First-principles data

formula	system	functional	remark	result
polar Pca2₁ phase of Hf0.5Zr0.5O2 with 6.25 cat.% Ho and compensating vacancies on 1.56% of O sites	stress-free, one quasi-random Hf15Zr15Ho2O63 cell	r2SCAN+rVV10	-	density 8.252 g/cm³; effective polar phonon frequency 303 cm-1
an isolated pair of neutral Li and Ni atoms	lowest electronic state found, classical scattering by the repulsive part of the potential, by centre-of-mass energy	scalar-relativistic r2SCAN	not checked against measurements	transport cross-section σtr at E = 100 eV 1.41 Å²; transport cross-section σtr at E = 300 eV 0.729 Å²; transport cross-section σtr at E = 1000 eV 0.301 Å²; transport cross-section σtr at E = 3000 eV 0.117 Å²
gas-phase reaction Al(CH3CH(CH2)CH3)Cl2 → Al(CH3)Cl2 + CH3CHCH2	-	PBE0-D3(BJ)	not checked against measurements	molar enthalpy of reaction at 298 K 90.7 kJ/mol; reaction entropy ΔS at T = 298 K and p = 1 bar 173 J/(mol K)
Ta(HBr)(NH)Br2 adsorbed on the N termination of epsilon-TaN(10-11)	-	RPBE//rev-vdW-DF2	the same calculation in rev-vdW-DF2 missed its lab check; some starts fell apart, so it may be short-lived	formation energy (reference phases: Ta(s), HBr(g), NH3(g), H2(g)) -4.45 eV
the reaction AlH2(CH3)* → AlH2* + CH3* on Al-terminated Al3Ti(110)	-	optB88-vdW//rev-vdW-DF2	the same calculation in rev-vdW-DF2 missed its lab check	activation energy (Ea) relative to the adsorbed reactant state 0.57 eV; transition-state energy referenced to the vapour-phase reactant -1.34 eV
InSb	Al-on-In substitution	DD-RSH-CAM	this method missed its lab check	only stable charge state q 0.00 e
formation of the PH3⁺/BCl2⁻ ion pair in electron collisions with free BCl2(PH3) molecules	-	CCSD(T)//ωB97X-D3(BJ)	not checked against measurements	0 K thermochemical threshold energy 9.17 eV
bond scission in a free Ga(NCO) molecule yielding Ga and NCO	-	B2GP-PLYP-D3(BJ)//ωB97X-D3(BJ)	not checked against measurements	dissociation energy at 0 K 4.78 eV
a-InGaZnO (In:Ga:Zn = 5:1:3)	H atom (neighbours Ga at 1.73 Å (which has 4 O), In at 2.24 Å (5 O), In at 2.34 Å (5 O); nearest O at 2.59 and 2.67 Å) at an O vacancy holding two H (charge +2; as one H on metal and a hydroxyl; the missing O was bonded to 3 In and 1 Ga; nearest metals Ga at 1.8 Å, In at 2.3 Å, In at 2.3 Å, In at 2.3 Å and In at 3.5 Å)	LAK on r2SCAN geometries	such values missed their lab check, which had only other elements; a learned potential made the glass	C_Q(²H) 0.048 MHz; asymmetry parameter of the nuclear quadrupole interaction 0.20
amorphous Al2O3 with 7.2 OH per nm²	reaction O-H* + HfCpCl3 → O-HfCl3* + CpH (HfCpCl3 = trichloro(cyclopentadienyl)hafnium), 1.11 nm² cell	ωB97M-V//r2SCAN+rVV10	not checked against measurements; one patch of a glass that a learned potential made; other bonds change too; the slab has a lower form	final-state energy with products adsorbed, relative to reactants at infinite separation -1.21 eV; ΔEr for non-interacting reactants going to non-interacting products -0.68 eV; energy required to desorb the gaseous product 0.53 eV
isolated Sr atom on a suspended pristine 1T-SnS2 monolayer	where it lands	r2SCAN+rVV10	this method missed its lab check	perpendicular distance from the mid-plane of the sheet 3.10 Å
CF3 adsorbed on the clean, buckled-dimer Ge(100)-p(2×2) surface	coverage 0.78 per nm², intact	rev-vdW-DF2//r2SCAN+rVV10	the same calculation in r2SCAN+rVV10 missed its lab check	adsorption energy E_ads (negative = exothermic) -2.16 eV
bare TiN(100)	surface Ti atom (bonded to 5 N, and to Cl of the adsorbate; level with the adsorbate-free surface's top heavy atom; one of 5 alike) beside the adsorbed product of the step MoCl5 → MoCl4* + Cl*, coverage 0.86 per nm²	r2SCAN+rVV10	the product may have lower forms	minimum bond distance r_min(Ti–N) 2.06 Å; largest bond length d(Ti–N) 2.19 Å; length of the Ti-Cl bond to the adsorbed species 2.45 Å
gaseous LuI3⁺	doublet, cation of: lutetium triiodide	ωB97X-D3(BJ)	-	Hirshfeld charge q(Lu) 0.82 e; lowest I Hirshfeld atomic charge -0.07 e; most positive Hirshfeld charge on a single I atom 0.12 e; Hirshfeld spin population on the Lu atom 0.01; least positive Hirshfeld spin population of any iodine atom 0.00; maximum Hirshfeld Nα − Nβ on one I atom 0.49
Si(111) with one Cl on each top Si atom	etch step F(g) → F (on its neighbour Si), with the surface's Si-Si parted (the first reaction of F• near the Si-Si back bond of (*Si)2SiCl2; once the site has reacted with 1 Cl2), 1.15 nm² cell	r2SCAN+rVV10	an adsorbed atom starts beneath the surface; includes the strain of a crowded layer; its electronic state is in doubt; the etchant has already bound at the start; the saddle may be that of another motion	vibrational zero-point correction to ΔE‡, relative to the first structure on the path -0.04 eV; zero-point energy correction to the transition-state energy, relative to the separated reactants 0.02 eV
gaseous W(tBu)F5⁻	doublet, anion of: (tert-butyl)pentafluorotungsten	ωB97X-D3(BJ)	-	W(center)–C(ligand) distance 2.202 Å; shortest W–F bond length (central atom to ligand) 1.867 Å; largest W–F separation between centre and ligand 1.966 Å; C-W-F bond angle (min.) 82 °; maximum C-W-F angle 165 °; smallest F–W–F bond angle 83 °
methyl-functionalized amorphous SiO2 (model of SiOCH) with 2.8 Si-CH3/nm² and 1.4 OH/nm²	reaction SiMe3(NHSiMe3) → hmds* + H* (by N-H scission, opening one of the surface's Si-O bonds; SiMe3(NHSiMe3) = hexamethyldisilazane), 1.45 nm² cell, gas at 10 Pa	transition-state theory on HSE06-D3(BJ)//r2SCAN+rVV10	r2SCAN+rVV10 missed its lab check on sticking probabilities; a higher saddle may lie on the way; one patch of a glass that a learned potential made; the product can fall back, so it assumes a further step that takes 1 s; the saddle may be that of another motion; the slab may have a lower form; with estimated vibrations	log10 of the site-normalized net reaction rate in s⁻¹ at 150 °C, with competing channels neglected -27.3; log10 of the site-normalized net reaction rate in s⁻¹ at 250 °C, with competing channels neglected -25.1; log10 of the site-normalized net reaction rate in s⁻¹ at 350 °C, with competing channels neglected -23.7; log10 of the site-normalized net reaction rate in s⁻¹ at 450 °C, with competing channels neglected -22.7
amorphous InGaZnO4 surface at a coverage of 6.9 OH per nm²	C atom (bonded to 3 H and C; one of 3 alike) of intact adsorbed InEt3, coverage 0.86 per nm²	HSE06 ΔSCF on r2SCAN+rVV10 geometries	not checked against measurements; one small patch, and a learned potential made the glass; the surface is metastable, as it has a lower form	core-level C 1s binding-energy shift (relative to C bonded to 3 H and C in gaseous InEt3) -1.00 eV
AlSb	F interstitial	DD-RSH-CAM	-	closest fluorine–aluminum distance, charge state +1 1.70 Å; closest fluorine–aluminum distance, charge state -1 1.92 Å
elementary step CH3C(O)CHC(O)CHO* + * → CH3C(O)CHC(O)CO* + H* on Cu(111)	-	harmonic transition-state theory on r2SCAN+rVV10//rev-vdW-DF2	the same calculation in rev-vdW-DF2 missed its lab check on barriers	log10 k_fwd (s⁻¹) at 200 °C 4.6; log10 k_fwd (s⁻¹) at 300 °C 6.3; log10 k_fwd (s⁻¹) at 400 °C 7.5; log10(k_rev/s⁻¹) at 300 °C, per site at unit coverages 9.0
electron-induced dipolar dissociation of gaseous PCl4 into Cl⁻ and PCl3⁺	-	CCSD(T)//ωB97X-D3(BJ)	not checked against measurements	0 K thermochemical threshold energy 7.10 eV
free pair of neutral cesium and osmium atoms	lowest electronic state found, classical scattering by the repulsive part of the potential, by centre-of-mass energy	scalar-relativistic r2SCAN	not checked against measurements	transport cross-section σtr at E = 100 eV 5.74 Å²; transport cross-section σtr at E = 300 eV 3.81 Å²; transport cross-section σtr at E = 1000 eV 2.22 Å²; transport cross-section σtr at E = 3000 eV 1.25 Å²
gas-phase ion-pair formation e⁻ + SiMe(NH2) → Si(NH2)⁺ + CH3⁻ + e⁻	-	B2GP-PLYP-D3(BJ)//ωB97X-D3(BJ)	not checked against measurements	0 K thermochemical threshold energy 9.86 eV
amorphous In-Zn oxide (In:Zn = 1:1)	O atom (bonded to 2 In and 1 Zn; 3.44 Å from the defect) at interstitial H (charge +1; as a hydroxyl; nearest metals In at 2.6 Å, In at 2.6 Å, In at 2.7 Å, In at 2.8 Å and In at 2.8 Å)	r²SCAN	such values missed their lab check; a learned potential made the glass; includes a lasting rearrangement of the glass	¹⁷O quadrupolar coupling constant C_Q 5.25 MHz; asymmetry parameter of the nuclear quadrupole interaction 0.36